Task: estimate the DD-PBE0 on HSE06 geometries result for Mg on Al's site next to a vacancy of Al in wurtzite AlN (space group P63mc) (charge -1, spin 3/2, about Cs symmetry, nucleus: N with 2 Al at 1.83 Å and 1 Mg at 2.02 Å, with the most spin).
Answer: isotropic part of the nitrogen-14 hyperfine tensor 9.90 MHz, dipolar hyperfine coupling T of ¹⁴N (A∥ = A_iso + 2T) 11.8 MHz, ¹⁴N quadrupole coupling constant e²qQ/h 5.66 MHz and N↑ − N↓ in the atom's Voronoi cell 0.804 electrons